First-principles data

In the lab, GdVO4 (I41/amd) shows a density of 5.47 g/cm³ (single crystal). r²SCAN+U gives GdVO4 (I4_1/amd) a density of 5.48 g/cm³ and an energy above competing phases of -205 meV/atom.
r2SCAN meta-GGA gives Sc3Ir4Zn (Im-3m) a density of 12.83 g/cm³, an energy above competing phases of 14 meV/atom, a cohesive energy of 6.14 eV/atom and a states at Fermi level of 0.32 per eV per atom.
r2SCAN meta-GGA gives Sc3CO2 (Immm) a density of 4.28 g/cm³, an energy above competing phases of -47 meV/atom, a cohesive energy of 6.79 eV/atom and a states at Fermi level of 0.22 per eV per atom.
In the lab, CdSiP2 (I-42d) shows a density of 4 g/cm³ (chalcopyrite). r2SCAN meta-GGA predicts that CdSiP2 chalcopyrite has a density of 3.96 g/cm³, an energy above competing phases of -114 meV/atom and a cohesive energy of 3.42 eV/atom.
r2SCAN meta-GGA gives MgCd2S3 (Cmc21) a density of 3.91 g/cm³, an energy above competing phases of 8 meV/atom and a cohesive energy of 3.21 eV/atom.
r2SCAN meta-GGA predicts that Cs2CuMnCl6 (I4/mmm) has a density of 3.78 g/cm³, an energy above competing phases of 6 meV/atom and a cohesive energy of 3.31 eV/atom.
r²SCAN+U gives MgFeGaO4 (P4_122) a density of 4.90 g/cm³ and an energy above competing phases of 9 meV/atom.
r2SCAN meta-GGA predicts that Heusler Co2NbAl (Fm-3m) has a density of 7.55 g/cm³, an energy above competing phases of -123 meV/atom, a cohesive energy of 5.33 eV/atom and a states at Fermi level of 0.20 per eV per atom.